[PBEsol] RbHgTlCl6 [#149], O(i)^0 defect, 27-atom host supercell, chemical potentials taken from the elemental phases: formation energy = 0.5 eV
[PBEsol] Mg2TiSn [#123], Ti(Mg)^0 defect, 32-atom supercell: density of states within about 0.4 eV of the Fermi level = 0.714 states/eV per atom
[BLYP] Y3Sc3IrTe2 [#157], Ir(i)^0 defect, 27-atom supercell: density of states within about 0.4 eV of the Fermi level = 0.860 states/eV per atom
[LDA] Rh2AgZn3 [Cmmm], neutral Zn vacancy (14-fold site), 24-atom cell, from the pure elements (remark: doubtful: it includes the strain energy of another functional's geometry): formation energy = 2.6 eV
[AM05] CsCl-type IrAl, W(Ir) defect, substitution level 1/16 (remark: doubtful: it includes the strain energy of another functional's geometry): substitution energy = 2.5 eV
[PBEsol] ordered TaW0.5Mo2.5N4 [#156], Bi(Mo) defect (site 2 of 5), 5% Bi substitution: density of states within about 0.4 eV of the Fermi level = 0.385 states/eV per atom
[PET-MAD-S 1.6 (machine-learned potential)] Ta5Mo4 [#139], (100) slab, 9.6 Å thick layer: surface energy = 3.5 J/m2
[DSH] SnGeSe3 [P21/c], neutral Sn interstitial, 40-atom cell: calculated widest gap near the Fermi level = 1.026 eV, calculated gap between filled and empty levels = 1.026 eV
[LDA] Ba5Al6 [#187], Rb(Ba) defect (5-fold site), substitution level 1/15: density of states within about 0.4 eV of the Fermi level = 0.669 states/eV per atom
[HSE06] Ta4WC5, film with its surfaces parallel to the (100) planes, film thickness ~14 Å, {211}-oriented with respect to the parent cubic axes, Hf in place of the outermost Ta: work function = 3.6 eV
[r2SCAN] NaBrF2 [#194]: lattice constant a = 3.738 Å, lattice constant c = 11.81 Å
[MACE-MPA-0 (machine-learned potential)] YCoNi3Sn6 [Cm]: volume = 20 Å³/atom
[LDA] Cu2MoSe4 [#111], 2D slab, 1-layer-thick film (remark: doubtful: it includes the strain energy of another functional's geometry): formation energy = -0.2 eV/atom
[WC] Y3Ga2Ge2 [C2/m]: density of states within about 0.4 eV of the Fermi level = 0.544 states/eV per atom
[LDA] ScGaAlInN4 [Pm] (remark: doubtful: it includes the strain energy of another functional's geometry): energy of mixing from ScGaAl2N4 and ScGaIn2N4 in the Pm structure = 40.90 meV/atom
[rVV10] Hf2Ti2SnS10 [C2/m], sheet, 2 layers: hole mass (harmonic mean over directions) = 0.330 m_e
[PET-OMat-S (machine-learned potential)] Y3Au2Ag3 [#189]: lowest optical phonon at the zone centre (negative if imaginary) = 54.68 cm⁻¹
[PET-OMAD-S+D3(BJ) (machine-learned potential)] Zn6S2Se3Te [#115], V(S)^0 defect, 24-atom host supercell, chemical potentials taken from the elemental phases: formation energy = 3.7 eV
[r2SCAN+D3(BJ)] ordered Zr0.75Ti0.25Te2 [#12], V(Te)^0 defect (site 1 of 4), 24-atom host supercell, chemical potentials taken from the elemental phases: formation energy = 2.8 eV
[HSEsol] FeAl3 [P42/mnm], (001) surface, 15.7 Å film: electron affinity = 3.6 eV
[r2SCAN+D3(BJ)] ordered Zr0.5Ti0.5S2 [#10], 2D slab, 1-layer-thick film: cleavage energy = 0.4 J/m2
[r2SCAN] BaSrMg2Bi4 [I4mm], Sb substituting for Bi (site 2 of 3), 1 in 20: substitution energy = -0.4 eV
[SevenNet-0 (machine-learned potential)] Ce2GdMn6Si6 [#69]: formation energy = -0.6 eV/atom
[PBEsol] Hf4IrZn3 [Pmmm], neutral Ir-on-Hf antisite (next to 8 Zn), 32-atom cell: density of states within about 0.4 eV of the Fermi level = 0.656 states/eV per atom